## CO on Al-terminated theta-CuAl$_2$(001), cell cross-section 1.46 nm^2
r2SCAN+rVV10//rev-vdW-DF2 results
remark: not checked against measurements; the surface itself rearranges; at best metastable in rev-vdW-DF2; lies above a mixture of thinner and denser layers in rev-vdW-DF2; may be too high, as it was run without spin
mean adsorption energy per adsorbate (negative if bound) (8.2 per nm²): -0.93 eV
mean adsorption energy per adsorbate (negative if bound) (13.7 per nm²): -0.64 eV